Calculated properties

Calculations on CaOHBr [P63mc] with HSE06 yield a computed smallest direct band-gap energy E_g,dir of 5.87 eV and a computed SOC-corrected band gap of 5.69 eV.

With strained cells' levels (r2SCAN, without spin-orbit coupling), we obtain for FeSi-type RuSi a deformation potential E_def of the valence band of 1.4 eV.

With HSE06, with r2SCAN's spin-orbit correction, we obtain for Al2GaZn4Au3Li10As10 [C222] (wavelength: 780, thickness: 2500, diameter: 30, bias: 5, gap: HSE06, bands: semilocal) a computed band gap energy E_g of the photodiode material of 0.91 eV.

With r2SCAN+rVV10, we obtain for ZnN2O2F4 [C2/m] a net spin moment of 0.00 Bohr magnetons per atom.